Simulation summary

compound; system; functional; remark; result
F_O defect in a-Ga-Zn-O (Ga/Zn = 5/1); at an O site originally bonded to Ga at 1.82 Å, Ga at 1.84 Å, Ga at 1.95 Å; HSE06 (relaxed in HSE06); "a learned potential made the glass; not checked against measurements; one site in one model; one of its charges may have a lower form; may include the glass's own relaxation; the ion has left its site, so it's more like an interstitial near a neutral vacancy; includes a lasting rearrangement of the glass"; (+/-) CTL below the CBM -0.29 eV
β-Ga₂O₃:Ta (C2/m) with [Ta] = 1.6×10²¹ cm⁻³ (4.17% of the Ga sites); periodic array of neutral dopants, site beside 6 O, at the undoped r2SCAN lattice, site symmetry m, no spin-orbit coupling; HSE06 on r2SCAN geometries; this method missed its lab check; theoretical shift in bandgap energy from the undoped to the doped crystal (host-like band edges) -0.024 eV